Calculated properties

HSE06 + SOC run on orthorhombic CaHfO₃ (space group Pnma, orthorhombic), free carriers (electrons) finished: thermopower S with 1e+18 carriers/cm³ at 900 K = -697 μV/K, thermopower S with 1e+19 carriers/cm³ at 900 K = -500 μV/K, thermopower S with 1e+20 carriers/cm³ at 900 K = -309 μV/K, thermopower S with 1e+21 carriers/cm³ at 900 K = -153 μV/K
r2SCAN + SOC run on Sr₂Al₂GeO₇ (space group P2₁, monoclinic), p-type conduction (remark: The holes are so heavy that they may hop rather than move in bands, which the calculation assumes) finished: thermopower S with 1e+18 carriers/cm³ at 900 K = 818 μV/K, thermopower S with 1e+19 carriers/cm³ at 900 K = 620 μV/K, thermopower S with 1e+20 carriers/cm³ at 900 K = 421 μV/K, thermopower S with 1e+21 carriers/cm³ at 900 K = 222 μV/K
HSE06 + SOC run on ordered Hf₀.₈₇₅Ti₀.₁₂₅O₂ (space group P1, triclinic), p-type conduction finished: thermopower S with 1e+18 carriers/cm³ at 900 K = 803 μV/K, thermopower S with 1e+19 carriers/cm³ at 900 K = 604 μV/K, thermopower S with 1e+20 carriers/cm³ at 900 K = 407 μV/K, thermopower S with 1e+21 carriers/cm³ at 900 K = 215 μV/K
r2SCAN + SOC run on barium zinc oxide (BaZnO₂) (space group Cmcm, orthorhombic), free carriers (electrons) finished: thermopower S with 1e+18 carriers/cm³ at 900 K = -509 μV/K, thermopower S with 1e+19 carriers/cm³ at 900 K = -314 μV/K, thermopower S with 1e+20 carriers/cm³ at 900 K = -140 μV/K
HSE06 + SOC run on silver palladium gold fluoride (AgPdAuF₆) (space group P4₂nm, tetragonal), free carriers (electrons) finished: thermopower S with 1e+18 carriers/cm³ at 900 K = -539 μV/K, thermopower S with 1e+19 carriers/cm³ at 900 K = -547 μV/K, thermopower S with 1e+20 carriers/cm³ at 900 K = -361 μV/K, thermopower S with 1e+21 carriers/cm³ at 900 K = -177 μV/K
HSE06 + SOC run on MoSi2-type OsAl₂, p-type conduction finished: thermopower S with 1e+18 carriers/cm³ at 900 K = 579 μV/K, thermopower S with 1e+19 carriers/cm³ at 900 K = 411 μV/K, thermopower S with 1e+20 carriers/cm³ at 900 K = 227 μV/K, thermopower S with 1e+21 carriers/cm³ at 900 K = 110 μV/K
r2SCAN + SOC run on Cu₂CdSnTe₃S (space group Cm, monoclinic), p-type conduction (remark: The undoped crystal's own electrons and holes change the coefficient by 10 μV/K or more up to 10¹⁸ per cm³ at 300 K, up to 10¹⁹ at 600 K and up to 10²⁰ at 900 K, and the second set's often at heavier doping and lower temperature too. Those values, of which some even have their sign reversed, hang on the gap, and on giving electrons and holes the same relaxation time. r2SCAN usually makes a gap too narrow. HSE06 gives these bands a gap of 0.62 eV) finished: thermopower S with 1e+18 carriers/cm³ at 900 K = -58 μV/K, thermopower S with 1e+19 carriers/cm³ at 900 K = -13 μV/K, thermopower S with 1e+20 carriers/cm³ at 900 K = 205 μV/K, thermopower S with 1e+21 carriers/cm³ at 900 K = 127 μV/K
HSE06 + SOC run on Be(H₂PO₂)₂ (space group P4₁2₁2, tetragonal), p-type conduction finished: thermopower S with 1e+18 carriers/cm³ at 900 K = 784 μV/K, thermopower S with 1e+19 carriers/cm³ at 900 K = 585 μV/K, thermopower S with 1e+20 carriers/cm³ at 900 K = 387 μV/K, thermopower S with 1e+21 carriers/cm³ at 900 K = 190 μV/K
HSE06 + SOC run on Cd2ZnTe3 (space group Cc), holes finished: thermopower S with 1e+18 carriers/cm³ at 900 K = 614 μV/K, thermopower S with 1e+19 carriers/cm³ at 900 K = 416 μV/K, thermopower S with 1e+20 carriers/cm³ at 900 K = 227 μV/K, thermopower S with 1e+21 carriers/cm³ at 900 K = 80 μV/K
HSE06 + SOC run on GeSi2S6 (space group C2/c), electrons finished: thermopower S with 1e+18 carriers/cm³ at 900 K = -670 μV/K, thermopower S with 1e+19 carriers/cm³ at 900 K = -472 μV/K, thermopower S with 1e+20 carriers/cm³ at 900 K = -283 μV/K, thermopower S with 1e+21 carriers/cm³ at 900 K = -114 μV/K
HSE06 + SOC run on tantalum oxide (Ta₂O₅) (space group C2/m, monoclinic), free carriers (electrons) finished: thermopower S with 1e+18 carriers/cm³ at 900 K = -653 μV/K, thermopower S with 1e+19 carriers/cm³ at 900 K = -456 μV/K, thermopower S with 1e+20 carriers/cm³ at 900 K = -270 μV/K, thermopower S with 1e+21 carriers/cm³ at 900 K = -126 μV/K
r2SCAN + SOC run on barium phosphide (BaP₈) (space group P1̄, triclinic), p-type conduction (remark: The undoped crystal's own electrons and holes change the coefficient by 10 μV/K or more up to 10¹⁸ per cm³ at 900 K, and the second set's often at heavier doping and lower temperature too. Those values hang on the gap, and on giving electrons and holes the same relaxation time. r2SCAN usually makes a gap too narrow. HSE06 gives these bands a gap of 1.44 eV) finished: thermopower S with 1e+18 carriers/cm³ at 900 K = 467 μV/K, thermopower S with 1e+19 carriers/cm³ at 900 K = 474 μV/K, thermopower S with 1e+20 carriers/cm³ at 900 K = 279 μV/K, thermopower S with 1e+21 carriers/cm³ at 900 K = 88 μV/K